## Xe [Fm-3m], started as R-3m
PET-OMat-S+D3(BJ) (machine-learned potential) results
structural energy difference ΔE relative to the fcc phase: 1.05 meV/atom

## Sr4CoAg3 [R-3m]
PET-OMat-S (machine-learned potential) results
remark: not the ground state
arithmetic mean of the Voigt and Reuss shear moduli: 13.60 GPa
aggregate Young's modulus Y (VRH): 34.79 GPa
single-crystal elastic constant C11: 44.33 GPa
single-crystal elastic constant C12: 18.05 GPa
single-crystal elastic constant C13: 16.47 GPa
single-crystal elastic constant C33: 45.66 GPa

## HfNb5WN7 [I4mm]
MACE-MPA-0 (machine-learned potential) results
single-crystal elastic constant C44: 74.66 GPa
Poisson's ratio (Hill): 0.344
longitudinal acoustic velocity (polycrystalline average): 6.814 km s⁻¹
transverse wave speed cT in a polycrystalline solid: 3.324 km s⁻¹
Debye temperature derived from elastic moduli: 498.2 K

## Ru3PtAl4 [R-3m]
vdW-DF-cx results
remark: doubtful: it includes the strain energy of another functional's geometry
ΔHf: -0.78 eV/atom